Calculated properties

Crystal & Space group & System & Functional & Remark & Result \\
\hline
Pd-Al compound Pd$_{2}$Al$_{3}$ & P$\bar{3}$m1 & 0.2 at.% Pd-rich & r²SCAN + transition-state theory with r²SCAN vibrations & this method missed its lab check on diffusion in compounds; a lower path may exist & E$_{a}$ of Pd net-transport diffusivity (not tracer) at 300 °C, ∥ c 4.11 eV; log10 of the mass-transport (non-tracer) diffusion coefficient of Pd along the c axis in cm²/s at 100 °C -52.3; log10 of the mass-transport (non-tracer) diffusion coefficient of Pd along the c axis in cm²/s at 300 °C -33.0; log10 of the mass-transport (non-tracer) diffusion coefficient of Pd along the c axis in cm²/s at 400 °C -27.6; pre-exponential factor of the net-transport (non-tracer) diffusion coefficient of Pd along the c axis 2000 cm²/s; c-axis diffusion activation volume of Pd for net transport, not tracer diffusion 0.53 atomic volumes \\
palladium silicide PdSi & Pnma & 0.2 at.% Pd-rich & RPBE + transition-state theory with r²SCAN vibrations & the same calculation in r2SCAN missed its lab check on diffusion in compounds; a lower path may exist & local Arrhenius slope at 300 °C, as an activation energy, of the net-transport (not tracer) diffusivity of Pd in the b direction 0.79 eV; log10 of the mass-transport (non-tracer) diffusion coefficient of Pd along the b axis in cm²/s at 100 °C -17.5; log10 of the mass-transport (non-tracer) diffusion coefficient of Pd along the b axis in cm²/s at 300 °C -13.8; log10 of the mass-transport (non-tracer) diffusion coefficient of Pd along the b axis in cm²/s at 400 °C -12.8 \\
Pd-Al compound PdAl & P2$_{1}$3 & 0.2 at.% Pd-rich & PBEsol + transition-state theory with r²SCAN vibrations & the same calculation in r2SCAN missed its lab check on diffusion in compounds & local Arrhenius slope at 300 °C, as an activation energy, of the net-transport (not tracer) diffusivity of Pd 2.08 eV; log₁₀(D / cm² s⁻¹) for net Pd transport at 100 °C (non-tracer) -33.0; log₁₀(D / cm² s⁻¹) for net Pd transport at 300 °C (non-tracer) -23.2; log₁₀(D / cm² s⁻¹) for net Pd transport at 400 °C (non-tracer) -20.5 \\
palladium silicide Pd$_{2}$Si & P$\bar{6}$2m & exactly stoichiometric & PBEsol + transition-state theory with r²SCAN vibrations & the same calculation in r2SCAN missed its lab check on diffusion in compounds; the crystal distorts easily, so it may depend on the cell; a lower path may exist & activation energy for net-transport (non-tracer) diffusion of Pd in the basal plane at 300 °C 1.07 eV \\